compound & symmetry & case & functional & remark & result \\
\hline
bare (0001) face of ruthenium & - & reaction Ru(PhEt)(Et-chd) → Ru(PhEt)* + Et-chd* (Ru(PhEt)(Et-chd) = (1-ethyl-1,4-cyclohexadiene)(ethylbenzene)ruthenium) at a full inhibitor layer of 3-hexyne (bound by hexyne → C6H9* + ½ H2; 3.2 per nm²), less one molecule per cell,, A = 1.57 nm² per cell & r²SCAN+rVV10 & not checked against measurements; from a constrained structure, not a true saddle & ΔE‡ relative to the separated reactants 3.91 eV; activation energy E_a referenced to the adsorbed state 4.60 eV; ΔE_TS = E_TS(with inhibitor) − E_TS(without inhibitor), best site on each surface 6.02 eV \\
ZrO2 & P42/nmc, #137 & As_Zr, under the most favourable growth conditions for the dopant, Δμ_As = -0.67 eV and Δμ_Zr = -7.84 eV relative to the elemental phases & r²SCAN with HSE06 band edges & not checked against measurements & formation energy at the VBM for charge state +1 -2.19 eV; formation energy at the VBM for charge state 0 2.02 eV; formation energy at the VBM for charge state -1 4.59 eV; E_form (E_F at midgap) 0.67 eV \\
gas-phase dissociative electron attachment e⁻ + GaEt2Cl → GaEt2 + Cl⁻ & - & - & ωB97M-V//ωB97X-D3(BJ) & not checked against measurements & 0 K thermochemical limit for the reaction 1.15 eV \\
amorphous InGaZnO4 of low density (5.53 g/cm³) & - & O atom (bonded to 2 In, 1 Ga and 1 Zn at 1.92 to 2.27 Å), defect-free, quenched sample 5 & LAK on r²SCAN geometries & such values missed their lab check; a learned potential made the glass; the sign means little, as η is near 1 & electric quadrupole coupling constant C_Q of the O-17 nucleus -1.69 MHz \\
a free-standing (110) film of 4 cation layers cut from cubic (fluorite, Fm-3m) CeO2 & - & bare & one-shot HSE06 on r²SCAN+rVV10 orbitals and geometries & not checked against measurements; one-shot gaps come out too wide in this compound; the k-mesh can miss a band edge & electron affinity from the bulk CBM, averaged over both surfaces 1.64 eV \\
bare (111) face of iridium & - & reaction aniline → NHPh* + H* (by N-H scission), A = 1.02 nm² per cell & r²SCAN+rVV10 & not checked against measurements & reaction energy to the adsorbed products, relative to the separated reactants -2.31 eV \\
Na2Li5Sn4 & R-3m, #166 & DFT-r2SCAN optimised crystal structure & PBEsol + Boltzmann transport with a constant relaxation time & the same calculation in r2SCAN missed its lab check on Hall coefficients for a constant mean free path; so anisotropic that a polycrystal's value can lie far from the mean & ordinary Hall effect (OHE) coefficient in a weak a-axis magnetic field at 295 K (negative for electrons) 2.06 ×10⁻¹⁰ m³/C; ordinary part of the weak-field Hall coefficient at 295 K for H//c (R_H < 0 if electron-like) -1.61 ×10⁻¹⁰ m³/C; orientationally averaged weak-field ordinary Hall coefficient at 295 K 0.836 ×10⁻¹⁰ m³/C \\
amorphous WO3 surface bearing 4.1 OH groups per square nanometer, a model of the native oxide on W metal & - & reaction Ru(EtCp)2 → Ru(EtCp)* + EtCp* (Ru(EtCp)2 = bis(ethylcyclopentadienyl)ruthenium), A = 1.46 nm² per cell & r²SCAN+rVV10 & one patch of a glass that a learned potential made & length of the Ru-O bond created by the reaction, measured in the product 1.99 Å; length of the C-W bond created by the reaction, measured in the product 2.50 Å \\
Ti at the coincidence interface of Cu(111) with bcc Ta(110) & - & one solute atom per 0.78 nm², matched at 14:10 surface cells, rotated by 10.2°, Ta strained by 3.1% and -2.7% & DFT-r2SCAN & this method missed its lab check; an idealized interface, with no sites tried inside the Ta; the conductor would break within itself first & Rice-Wang change in cleavage work per impurity atom (negative when embrittling), impurity left on the Cu side of the cleaved interface 0.22 eV; change in work of separation per unit area (solute on the Cu fracture surface) 0.05 J/m² \\
initially clean Cu(111) surface with F at a coverage of 9.1 × 10¹⁴ cm⁻² & - & recoil ejection of CuF from the surface, kick along the outward normal to the group CuF as a whole with ligands that it shared with its neighbours, which has 9 Cu-Cu, 1 Cu-F and 2 F-Cu bonds to the surface and whose Cu lies 1.33 Å below the highest atom, 0.66 nm² cell at 0 K, one trajectory after a recoil of 6.213 eV & r²SCAN molecular dynamics & may be off, as the trajectory didn't conserve energy well & magnetization integrated over the atomic spheres of the CuF at 14.7 fs 0.00 μ_B; magnetization integrated over the atomic spheres of the CuF at 29.21 fs 0.00 μ_B; magnetization integrated over the atomic spheres of the CuF at 46.89 fs 0.00 μ_B; magnetization integrated over the atomic spheres of the CuF at 64.09 fs 0.00 μ_B; magnetization integrated over the atomic spheres of the CuF at 85.97 fs 0.00 μ_B; magnetization integrated over the atomic spheres of the CuF at 112.09 fs 0.00 μ_B \\
atomic F adsorbed on Co(0001), with a full layer of H in fcc hollows & - & coverage 1.19 per nm² & r²SCAN+rVV10 & at best metastable, as a reacted form is lower in r2SCAN+rVV10 & net charge of the adsorbed species by Bader partitioning -0.70 e; adsorbate-induced work function change 0.26 eV; adsorbate spin magnetic moment from Hirshfeld partitioning (absolute value) 0.14 μ_B \\
CHNC on the mixed cobalt/silicon-terminated CoSi (100) surface & - & - & optB88-vdW//rev-vdW-DF2 & the same calculation in rev-vdW-DF2 missed its lab check & formation energy w.r.t. CH4(g) + NH3(g) + H2(g) 3.58 eV \\
H-terminated Si(110) (one H per top-layer Si atom) & - & reaction Si-H* + SnCl4 → Si-Cl* + SnHCl3, A = 1.25 nm² per cell & optB88-vdW//r²SCAN+rVV10 & not checked against measurements & reaction energy to the adsorbed products, relative to the separated reactants -0.59 eV; E(separated products) − E(separated reactants) -0.23 eV; by-product desorption energy 0.37 eV \\
gas-phase electron-impact dissociative ionization PbI4 + e⁻ → I⁺ + PbI3 + 2e⁻ & - & - & ωB97M-V//ωB97X-D3(BJ) & not checked against measurements & 0 K thermochemical limit for the reaction 11.84 eV \\
gas-phase reaction InCl3(NH2Me) → InCl3 + MeNH2 & - & - & a collision-limit estimate on ωB97M(2)//PBE0-D3(BJ) & not checked against measurements & log₁₀ of the upper-bound high-pressure-limit rate coefficient in s⁻¹ at 200 °C 2.5; log₁₀ of the upper-bound high-pressure-limit rate coefficient in s⁻¹ at 300 °C 5.2; log₁₀ of the upper-bound high-pressure-limit rate coefficient in s⁻¹ at 400 °C 7.1 \\
β-Si3N4 & P63/m, #176 & C_i, total magnetic moment 1 μB for q = -3 and 0 μB for q = -4, metastable configuration at q = -3 & DD-r²SCAN & one charge is never the lowest (negative U); the same atoms are lower as another defect; an unsure charge correction & (−3/−4) transition level above the valence band 4.66 eV; (−3/−4) transition level below the conduction band 2.29 eV \\
Pt & Fm-3m & Ta on Pt's site at the coherent twin boundary on (111) & PBEsol on r²SCAN geometries & not checked against measurements; the reference site may not be converged & segregation energy at the site closest to the fault plane (negative = bound) -0.046 eV; ΔE_seg (most favorable site near the fault, negative = segregation favored) -0.059 eV \\
Ti(CH3CH(CH2)CH3)I3 adsorbed on Al-terminated γ-TiAl(110) & - & - & optB88-vdW//rev-vdW-DF2 & the same calculation in rev-vdW-DF2 missed its lab check & energy of formation from Ti(s), CH4(g), HI(g) and H2(g) -3.42 eV \\
step in which adsorbed CH3C(C)CH2 and adsorbed O react to give adsorbed CH3C(C)CH and adsorbed OH on W(110) & - & - & harmonic transition-state theory on rev-vdW-DF2 & this method missed its lab check on barriers & log10 of the forward rate constant in s⁻¹ at 200 °C, per site at unit coverages 0.7; log10 of the forward rate constant in s⁻¹ at 300 °C, per site at unit coverages 2.9; log10 of the forward rate constant in s⁻¹ at 400 °C, per site at unit coverages 4.5; lg(k_rev/s⁻¹) at 300 °C, site-normalised, unit coverages 8.4 \\
the aqueous oxidation of the Si-Ge bond of SiF3-GeH3 (a cluster model of SiGe) by HO2⁻ & - & 3 further explicit waters, etchant at 1 mol/L, multistep oxidation & ωB97M-V/C-PCM//B3LYP-D4 & this method missed its lab check; the change with temperature is unreliable; ωB97M-V's barriers for Ge and SiGe are far above those from measured etch rates & lg(k/s⁻¹) per bond from Eyring theory at 80 °C and c(etchant) = 1 mol/L 6.5 \\
a-SiO2, surface OH number density = 4.1 per nm² & - & etch step (*O)3Si(OH) + HF(g) + HF(g) → (*O)2SiF(OH) + *OH + HF(g) (HF breaking the Si-O back bond, with a second HF as the proton's relay), initial first coordination shell of one Si: four O neighbors at 1.59, 1.61, 1.64, 1.65 Å, in-plane cell area 1.45 nm² & HSE06-D3(BJ)//r²SCAN+rVV10 & r2SCAN+rVV10 missed its lab check on barriers; one patch of a glass that a learned potential made; one site of one small amorphous model; the saddle covers only part of the step; the surface is metastable, as it has a lower form & activation energy E_a, referenced to the adsorbed state 1.25 eV; saddle-point energy relative to the separated reactants 0.03 eV; reverse activation barrier relative to the adsorbed products 0.38 eV \\
a-In–Ga–Zn–O with cation ratio In:Ga:Zn = 2:1:3 & - & O atom (bonded to 2 In and 2 Zn; 1.81 Å from the defect) at interstitial H (charge +1; as a hydroxyl; nearest metals Zn at 2.3 Å, In at 2.3 Å, Zn at 2.4 Å, Ga at 2.7 Å and Zn at 3.0 Å) & HSE06 on r²SCAN geometries & such values missed their lab check; a learned potential made the glass & electric quadrupole coupling constant C_Q of the O-17 nucleus 2.50 MHz \\
a-In–Ga–Zn–O with cation ratio In:Ga:Zn = 1:3:2 & - & O atom (of a hydroxyl; neighbours Ga at 1.90 Å (which has 4 O), Ga at 1.96 Å (4 O); H at 0.995 Å; 0.99 Å from the defect) at an O vacancy holding two H (charge +2; as one H on metal and a hydroxyl; the missing O was bonded to 2 In and 1 Ga; nearest metals Ga at 1.9 Å, In at 2.1 Å, In at 2.2 Å, Ga at 3.2 Å and Ga at 3.2 Å) & HSE06 on r²SCAN geometries & such values missed their lab check; a learned potential made the glass & electric quadrupole coupling constant C_Q of the O-17 nucleus 6.48 MHz; electric-field-gradient (EFG) asymmetry η 0.36 \\
CH3C(CH)O adsorbed on Al/Rh-terminated RhAl(110) & - & - & rev-vdW-DF2 & - & smallest bond length between C of the adsorbate and Rh of the surface 2.12 Å; smallest bond length between C of the adsorbate and Al of the surface 2.18 Å; smallest bond length between O of the adsorbate and Al of the surface 1.85 Å; smallest bond length between O of the adsorbate and Rh of the surface 2.38 Å; r(C–H) within the adsorbate 1.10 Å; largest C-C bond length inside the adsorbate 1.50 Å \\
gaseous MoCl4(PMe3) & - & name: tetrachloro(trimethylphosphine)molybdenum & PBE0-D3(BJ)//ωB97X-D3(BJ) & the singlet is spin-contaminated, so the true gap is probably about twice this & electronic energy of the singlet state with respect to the triplet state 0.35 eV \\
otherwise clean GaN(10-10) & - & band of the N-H stretch of NH bonded to three Ga (one mode per cell) at the reacting site before the step H* + H* → H2(g) (at two bonded surface atoms (Ga-H and N-H)), in-plane cell area of 1.3 nm² & rev-vdW-DF2 & not checked against measurements & surface-normal component of the infrared intensity per cell 2.5 km/mol \\
F interstitial in 5:1:6 (In:Ga:Zn) amorphous In-Ga-Zn oxide & - & site where it relaxes to a fluoride ion in charge state -1, d(F–Zn) = 1.98, 2.29 Å, d(F–In) = 2.14 Å, E_F = E_CBM, μ_F = ½E(F2) & HSE06 (relaxed in HSE06) & a learned potential made the glass; not checked against measurements; one site in one model & formation energy in charge state -1 -3.44 eV \\
gaseous PMe(NHMe) & - & name: methyl(methylamido)phosphorus & ωB97M-V//ωB97X-D3(BJ) & not checked against measurements & adiabatic electron affinity 0.40 eV \\
V_O in a-Ga-Zn-O (Ga:Zn = 1:5) & - & - & DFT-HSE06 & a learned potential made the glass; not checked against measurements & SD across samples of the long-range migration barrier (from the deepest site), charge +2 0.16 eV \\
Al3Sc & Pm-3m & Ti migration by the vacancy mechanism, on Al's site, paired with a vacancy of Al, rich limits set by the pure elements or spontaneous vacancies, ignoring other compounds & DFT-r2SCAN & this method missed its lab check; an upper bound; diffusion in real samples may be far faster & activation energy for diffusion including vacancy formation in the aluminum-rich limit 2.69 eV; activation energy for diffusion including vacancy formation in the scandium-rich limit 2.03 eV \\
RuAl & Pm-3m & free-standing 1.05 nm thick (110) film, 5 atomic layers & RPBE on rescaled r²SCAN geometries & not checked against measurements & energy per atom relative to the bulk crystal at 0 K 0.334 eV atom⁻¹; (E − E_bulk)/A at 0 K (A the nominal surface area) 2.08 J/m² \\
Gd in place of Ga at the 180° domain wall on (10-10) in wurtzite GaN & - & the zigzag inversion boundary IDB*, charge 0, one defect per 99 Å² of wall, wall moving held flat & r²SCAN+rVV10 & not checked against measurements & activation energy for the domain wall to step through the defect (easier direction) 3.390 eV; energy barrier for the DW to step through the point defect, hard direction of motion 3.615 eV; highest overall energy barrier for domain-wall motion past the defect in the easier direction 3.565 eV; E_a for domain-wall motion past the defect (overall, hard direction) 3.615 eV; domain-wall motion barrier without the defect, for the same wall area 3.439 eV \\